{"formula": "Pd3Tl2Se2", "sg": "R-3m", "xc": "OFR2", "density of states within about 0.4 eV of the Fermi level [states/eV per atom]": 0.543}
{"formula": "ZrNbSi2As2", "sg": "P4mm", "case": "neutral Nb vacancy, 24-atom cell", "xc": "MS-B86bl", "density of states within about 0.4 eV of the Fermi level [states/eV per atom]": 0.321}
{"formula": "TaNb₅As₂P₄", "sg": "Cm, no. 8", "case": "neutral tantalum-on-niobium antisite (site 4 of 5), 36 atoms/cell", "xc": "SG4", "density of states within about 0.4 eV of the Fermi level [states/eV per atom]": 0.245}
{"formula": "Nb₂MoAlC₂", "sg": "P3m1, no. 156", "case": "neutral carbon vacancy (site 4 of 4), 48 atoms/cell", "xc": "DFT-r2SCAN", "density of states within about 0.4 eV of the Fermi level [states/eV per atom]": 0.392}
{"formula": "Sc2AsO", "sg": "R-3m", "case": "Ge substituting for As, 1 in 7", "xc": "r2SCAN+D3(BJ)", "density of states within about 0.4 eV of the Fermi level [states/eV per atom]": 0.365}
{"formula": "SrPdPO₅", "sg": "C2/c, no. 15", "case": "neutral interstitial lithium atom, 32 atoms/cell", "xc": "DFT-HSE06", "density of states within about 0.4 eV of the Fermi level [states/eV per atom]": 0.077}
{"formula": "Zr₃Pd₅", "sg": "P4/mmm, no. 123", "case": "cadmium-on-palladium substitution (site 2 of 3), sublattice concentration 1/20", "xc": "HISS", "density of states within about 0.4 eV of the Fermi level [states/eV per atom]": 0.399}
{"formula": "La₂Ni₂O₅", "sg": "C2/c, no. 15", "case": "chlorine-on-oxygen substitution (4-fold site), sublattice concentration 1/20", "xc": "DFT-PBEsol", "remark": "doubtful: the moment doesn't fit the electron count, so bands are partly filled on this k-mesh", "density of states within about 0.4 eV of the Fermi level [states/eV per atom]": 0.268, "spin polarisation near the Fermi level [%]": -40.23, "net spin moment of the cell [μB]": 4.763, "largest spin moment on one atom [μB]": 0.942}
{"formula": "Li3CeAs2", "sg": "P-3m1", "xc": "DFT-r2SCAN", "density of states within about 0.4 eV of the Fermi level [states/eV per atom]": 1.195, "spin polarisation near the Fermi level [%]": 88.30, "largest spin moment on one atom [μB]": 0.803}
{"formula": "HfRhNi₂", "sg": "P4/mmm, no. 123", "case": "cobalt-on-rhodium substitution, sublattice concentration 1/8", "xc": "N12", "density of states within about 0.4 eV of the Fermi level [states/eV per atom]": 0.884, "spin polarisation near the Fermi level [%]": -12.55, "net spin moment of the cell [μB]": 2.487, "largest spin moment on one atom [μB]": 0.708}
{"formula": "CrCo2Ge", "sg": "Cmmm", "xc": "N12", "density of states within about 0.4 eV of the Fermi level [states/eV per atom]": 0.792, "spin polarisation near the Fermi level [%]": 71.69, "largest spin moment on one atom [μB]": 2.104}
{"formula": "Sc2SnN", "sg": "P63/mmc", "case": "neutral N interstitial, 32-atom cell", "xc": "DFT (LDA)", "density of states within about 0.4 eV of the Fermi level [states/eV per atom]": 0.355}
{"formula": "La₂Pd₂Au₃", "sg": "C2/m, no. 12", "case": "neutral palladium-on-gold antisite (12-fold site), 28 atoms/cell", "xc": "r2SCAN+D3(BJ)", "density of states within about 0.4 eV of the Fermi level [states/eV per atom]": 0.439}
{"formula": "TiRu₆Al₅", "sg": "Cmmm, no. 65", "xc": "DFT-HSE06", "density of states within about 0.4 eV of the Fermi level [states/eV per atom]": 0.548}
{"formula": "Ag₆SbAsO₈", "sg": "P23, no. 195", "xc": "vdW-DF3-opt1", "density of states within about 0.4 eV of the Fermi level [states/eV per atom]": 0.369}
{"formula": "PtRhNiAl₃", "sg": "I4/mmm, no. 139", "xc": "DFT-HSE06", "density of states within about 0.4 eV of the Fermi level [states/eV per atom]": 0.269, "shear modulus (Hill average) [GPa]": 84.93, "Young's modulus (Hill average) [GPa]": 222.8, "Poisson's ratio (Hill average)": 0.312, "longitudinal speed of sound in a polycrystal [km/s]": 5.786, "transverse speed of sound in a polycrystal [km/s]": 3.025}
{"formula": "Ag4Zn3", "sg": "Cmmm", "xc": "DFT-HSE06", "density of states within about 0.4 eV of the Fermi level [states/eV per atom]": 0.303}
{"formula": "Mo₃ReS₆Te₂", "sg": "P1, no. 1", "case": "iodine-on-sulfur substitution (site 6 of 6), sublattice concentration 1/12", "xc": "rVV10", "density of states within about 0.4 eV of the Fermi level [states/eV per atom]": 0.283}
{"formula": "Ti4InSnC2", "sg": "P-6m2", "case": "neutral Sn vacancy, 32-atom cell", "xc": "OFR2", "density of states within about 0.4 eV of the Fermi level [states/eV per atom]": 0.486}
{"formula": "Sc₂Cu₃Ga", "sg": "R3̄m, no. 166", "case": "cadmium-on-gallium substitution, sublattice concentration 1/4", "xc": "DFT-r2SCAN", "density of states within about 0.4 eV of the Fermi level [states/eV per atom]": 0.696}
{"formula": "Ru₂RhCo₂Al₅", "sg": "P1, no. 1", "case": "nickel-on-cobalt substitution (14-fold site), sublattice concentration 1/6", "xc": "vdW-DF3-opt1", "density of states within about 0.4 eV of the Fermi level [states/eV per atom]": 0.441}
{"formula": "A15 V₃Sn", "case": "silver-on-vanadium substitution, sublattice concentration 1/24", "xc": "r2SCAN-L", "density of states within about 0.4 eV of the Fermi level [states/eV per atom]": 1.111}
{"formula": "Ba3Cu4P4", "sg": "P-3m1", "case": "neutral P interstitial, 33-atom cell", "xc": "DFT-r2SCAN", "density of states within about 0.4 eV of the Fermi level [states/eV per atom]": 0.279}
{"formula": "HfSnPt₂Se₈", "sg": "P1̄, no. 2", "case": "tantalum-on-tin substitution, sublattice concentration 1/4", "xc": "DFT-HSE06", "density of states within about 0.4 eV of the Fermi level [states/eV per atom]": 0.123}
{"formula": "Ba₂Mg₁₇", "sg": "R3̄m, no. 166", "case": "strontium-on-barium substitution, sublattice concentration 1/4", "xc": "AM05", "density of states within about 0.4 eV of the Fermi level [states/eV per atom]": 0.506}
{"formula": "hafnium dodecaboride (HfB₁₂)", "sg": "Fm3̄m, no. 225", "xc": "DFT (LDA)", "density of states within about 0.4 eV of the Fermi level [states/eV per atom]": 0.099}
{"formula": "Y4RuIr2", "sg": "R-3m", "case": "neutral Ir interstitial, 28-atom cell", "xc": "OFR2", "density of states within about 0.4 eV of the Fermi level [states/eV per atom]": 0.490}
{"formula": "CdCuSi2P4", "sg": "I-4", "xc": "DFT (LDA)", "density of states within about 0.4 eV of the Fermi level [states/eV per atom]": 0.442, "energy of mixing from CuSiP2 and CdSiP2 in the I-42d structure [meV/atom]": 32.90}
{"formula": "Sr₃Pt₄Al₄", "sg": "I4̄2m, no. 121", "case": "germanium-on-aluminum substitution, sublattice concentration 1/12", "xc": "DFT-r2SCAN", "density of states within about 0.4 eV of the Fermi level [states/eV per atom]": 0.402}
{"formula": "La₂Pd₄Zn₃In", "sg": "P4̄m2, no. 115", "xc": "r2SCAN+SOC", "density of states within about 0.4 eV of the Fermi level [states/eV per atom]": 0.581}
{"formula": "Ti₂InN", "sg": "R3m, no. 160", "case": "neutral interstitial hydrogen atom, 28 atoms/cell", "xc": "HSE12", "density of states within about 0.4 eV of the Fermi level [states/eV per atom]": 0.324}
{"formula": "Ba2AuSb", "sg": "P4/mmm", "case": "neutral Au vacancy, 32-atom cell", "xc": "DFT-r2SCAN", "density of states within about 0.4 eV of the Fermi level [states/eV per atom]": 0.334}